{"formula": "ruthenium hafnium silicide (Ru2HfSi)", "sg": "P4/mmm", "xc": "r2SCAN", "partial DOS of Ru 4d states at E_F per eV and Ru atom": 0.093, "partial DOS of Hf 5d states at E_F per eV and Hf atom": 0.010, "partial DOS of Si 3p states at E_F per eV and Si atom": 0.024}
{"formula": "lithium calcium aluminum germanide (Li2CaAl2Ge2)", "sg": "R-3m", "xc": "r2SCAN", "partial DOS of Ca 3d states at E_F per eV and Ca atom": 0.23, "partial DOS of Al 3p states at E_F per eV and Al atom": 0.076, "partial DOS of Ge 4s states at E_F per eV and Ge atom": 0.025, "partial DOS of Ge 4p states at E_F per eV and Ge atom": 0.085}
{"formula": "intermetallic YZr", "sg": "Pbcm", "xc": "r2SCAN", "partial DOS of Y 4d states at E_F per eV and Y atom": 0.75, "partial DOS of Zr 4d states at E_F per eV and Zr atom": 0.77}
{"formula": "intermetallic Y2Co5Ni5", "sg": "Pmmm", "xc": "r2SCAN", "partial DOS of Y 4d states at E_F per eV and Y atom": 0.35, "partial DOS of Co 3d states at E_F per eV and Co atom": 0.82, "partial DOS of Ni 3d states at E_F per eV and Ni atom": 0.45}
{"formula": "barium copper zinc germanide (BaCuZnGe2)", "sg": "I-4m2", "xc": "r2SCAN", "partial DOS of Ba 5d states at E_F per eV and Ba atom": 0.37, "partial DOS of Cu 3d states at E_F per eV and Cu atom": 0.14, "partial DOS of Zn 3d states at E_F per eV and Zn atom": 0.014, "partial DOS of Ge 4s states at E_F per eV and Ge atom": 0.023, "partial DOS of Ge 4p states at E_F per eV and Ge atom": 0.41}
{"formula": "Nb4GeC2P", "sg": "P-6m2", "xc": "r2SCAN", "partial DOS of Nb 4d states at E_F per eV and Nb atom": 0.52, "partial DOS of Ge 4s states at E_F per eV and Ge atom": 0.021, "partial DOS of Ge 4p states at E_F per eV and Ge atom": 0.30, "partial DOS of C 2p states at E_F per eV and C atom": 0.10, "partial DOS of P 3p states at E_F per eV and P atom": 0.11}
{"formula": "rock-salt YTe", "sg": "Fm-3m", "xc": "r2SCAN+rVV10", "partial DOS of Y 4d states at E_F per eV and Y atom": 0.93, "partial DOS of Te 5s states at E_F per eV and Te atom": 0.010, "partial DOS of Te 5p states at E_F per eV and Te atom": 0.082}
{"formula": "LaPd6Pt6", "sg": "Immm", "xc": "r2SCAN", "partial DOS of La 5d states at E_F per eV and La atom": 0.20, "partial DOS of La 4f states at E_F per eV and La atom": 0.023, "partial DOS of Pd 4d states at E_F per eV and Pd atom": 1.04, "partial DOS of Pt 5d states at E_F per eV and Pt atom": 1.22}
{"formula": "intermetallic TiPd4Al3", "sg": "R-3m", "xc": "r2SCAN", "partial DOS of Ti 3d states at E_F per eV and Ti atom": 1.57, "partial DOS of Pd 4d states at E_F per eV and Pd atom": 0.24, "partial DOS of Al 3p states at E_F per eV and Al atom": 0.30}
{"formula": "strontium gold aluminum germanide (SrAuAl4Ge2)", "sg": "R-3m", "xc": "r2SCAN", "partial DOS of Sr 4d states at E_F per eV and Sr atom": 0.11, "partial DOS of Au 5d states at E_F per eV and Au atom": 0.029, "partial DOS of Al 3p states at E_F per eV and Al atom": 0.13, "partial DOS of Ge 4s states at E_F per eV and Ge atom": 0.005, "partial DOS of Ge 4p states at E_F per eV and Ge atom": 0.22}
{"formula": "CaY2CBi", "sg": "P4/mmm", "xc": "r2SCAN", "partial DOS of Ca 3d states at E_F per eV and Ca atom": 0.29, "partial DOS of Y 4d states at E_F per eV and Y atom": 0.74, "partial DOS of C 2p states at E_F per eV and C atom": 0.082, "partial DOS of Bi 6s states at E_F per eV and Bi atom": 0.030, "partial DOS of Bi 6p states at E_F per eV and Bi atom": 0.050}
{"formula": "intermetallic Sr2In5Ga3", "sg": "P-4m2", "xc": "r2SCAN", "partial DOS of Sr 4d states at E_F per eV and Sr atom": 0.14, "partial DOS of In 5s states at E_F per eV and In atom": 0.054, "partial DOS of In 5p states at E_F per eV and In atom": 0.17, "partial DOS of Ga 4s states at E_F per eV and Ga atom": 0.033, "partial DOS of Ga 4p states at E_F per eV and Ga atom": 0.17}
{"formula": "intermetallic MnPd6Ag", "sg": "P4/mmm", "xc": "r2SCAN", "partial DOS of Mn 3d states at E_F per eV and Mn atom": 0.15, "partial DOS of Pd 4d states at E_F per eV and Pd atom": 1.01, "partial DOS of Ag 4d states at E_F per eV and Ag atom": 0.092}
{"formula": "TiMoCr4", "sg": "F-43m", "xc": "r2SCAN", "partial DOS of Ti 3d states at E_F per eV and Ti atom": 0.92, "partial DOS of Mo 4d states at E_F per eV and Mo atom": 0.77, "partial DOS of Cr 3d states at E_F per eV and Cr atom": 0.93}
{"formula": "vanadium nickel phosphide (V4Ni2P3)", "sg": "Amm2", "xc": "r2SCAN", "partial DOS of V 3d states at E_F per eV and V atom": 0.76, "partial DOS of Ni 3d states at E_F per eV and Ni atom": 0.29, "partial DOS of P 3p states at E_F per eV and P atom": 0.074}
{"formula": "lanthanum magnesium zinc germanide (La2MgZn4Ge3)", "sg": "P-4m2", "xc": "r2SCAN", "partial DOS of La 5d states at E_F per eV and La atom": 0.57, "partial DOS of La 4f states at E_F per eV and La atom": 0.10, "partial DOS of Zn 3d states at E_F per eV and Zn atom": 0.008, "partial DOS of Ge 4s states at E_F per eV and Ge atom": 0.035, "partial DOS of Ge 4p states at E_F per eV and Ge atom": 0.13}